DFT results

[r²SCAN] orthorhombic SrHfO3 (Cmcm): longest Hf–neighbour distance in the first coordination sphere = 2.081 angstrom
[r²SCAN] Sc3HfZr2Ni6 (C2/m), -1% biaxial strain in the (001) plane: longest Hf–neighbour distance in the first coordination sphere = 2.725 angstrom, ε⊥ (normal to the (001) plane) = 1.189 %
[r²SCAN] orthorhombic HfGe2 (Cmcm), (001) plane strained biaxially by +0.75%: longest Hf–neighbour distance in the first coordination sphere = 3.154 angstrom, ε⊥ (normal to the (001) plane) = -0.513 %
[r²SCAN] orthorhombic HfNi5 (Cmmm), (100) plane strained biaxially by -3%: longest Hf–neighbour distance in the first coordination sphere = 2.594 angstrom, ε⊥ (normal to the (100) plane) = 3.545 %
[HSE06] monoclinic HfMo2O8 (C2/c), (001) plane strained biaxially by -1%: longest Hf–neighbour distance in the first coordination sphere = 2.276 angstrom, ε⊥ (normal to the (001) plane) = 0.803 %
[r²SCAN] Hf2TiCoV4Ge4 (Amm2), at 15 GPa: longest Hf–neighbour distance in the first coordination sphere = 2.588 angstrom, volume change = -8.093 %
[r²SCAN] monoclinic HfZrNiS4 (Cm), (001) plane strained biaxially by +2%: longest Hf–neighbour distance in the first coordination sphere = 2.904 angstrom, ε⊥ (normal to the (001) plane) = -1.045 %
[r²SCAN] orthorhombic ordered Hf0.5Ti0.5SiO4 (C222), [010] axis strained uniaxially by -1.5%: longest Hf–neighbour distance in the first coordination sphere = 2.102 angstrom, average transverse strain = 0.483 %
[r²SCAN] HfO2 (Pca21), -1% uniaxial strain along [010]: longest Hf–neighbour distance in the first coordination sphere = 2.234 angstrom, average transverse strain = 0.283 %
[r²SCAN] orthorhombic ordered Hf0.5Zr0.5O2 (Pmn2_1), [100] axis strained uniaxially by -1.5%: longest Hf–neighbour distance in the first coordination sphere = 2.545 angstrom, average transverse strain = 0.377 %
[r²SCAN] HfAl5 (Cmmm), +2% uniaxial strain along [001]: longest Hf–neighbour distance in the first coordination sphere = 2.934 angstrom, average transverse strain = -0.701 %
[r²SCAN] HfIrCu (Cmcm), -0.75% biaxial strain in the (010) plane: longest Hf–neighbour distance in the first coordination sphere = 3.332 angstrom, ε⊥ (normal to the (010) plane) = 0.876 %
[r²SCAN] monoclinic ScHfZr3 (Cm), (001) plane strained biaxially by +0.8%: longest Hf–neighbour distance in the first coordination sphere = 3.234 angstrom, ε⊥ (normal to the (001) plane) = -0.804 %
[r²SCAN] monoclinic ordered CaHf0.5Zr0.5Sb0.5P1.5 (Pm), P = 1 GPa: longest Hf–neighbour distance in the first coordination sphere = 2.873 angstrom, volume change = -1.262 %
[r2SCAN+D3(BJ)] monoclinic ordered Hf0.5Ti0.5Se2 (P2/m), P = 1 GPa: longest Hf–neighbour distance in the first coordination sphere = 2.640 angstrom, volume change = -2.883 %
[r²SCAN] orthorhombic ordered YHf0.5Ti1.5Ir2 (C222), [100] axis strained uniaxially by -0.8%: longest Hf–neighbour distance in the first coordination sphere = 2.613 angstrom, average transverse strain = 0.280 %
[r²SCAN] monoclinic Hf2ZrTi3N6 (C2/m), [100] axis strained uniaxially by +0.8%: longest Hf–neighbour distance in the first coordination sphere = 2.227 angstrom, average transverse strain = -0.198 %
[HSE06+D3] monoclinic Hf2ZrSSe5 (Cm), (001) plane strained biaxially by -2%: longest Hf–neighbour distance in the first coordination sphere = 2.652 angstrom, ε⊥ (normal to the (001) plane) = 0.683 %
[r²SCAN] BaCu2HfS4 (I222), -2.4% uniaxial strain along [100]: longest Hf–neighbour distance in the first coordination sphere = 2.400 angstrom, average transverse strain = 0.904 %
[r²SCAN] orthorhombic Hf3TaN4 (Pmm2), [100] axis strained uniaxially by +0.75%: longest Hf–neighbour distance in the first coordination sphere = 2.281 angstrom, average transverse strain = -0.155 %
[r²SCAN] HfTiPd2W2 (Imm2), +1.5% uniaxial strain along [010]: longest Hf–neighbour distance in the first coordination sphere = 3.273 angstrom, average transverse strain = -0.401 %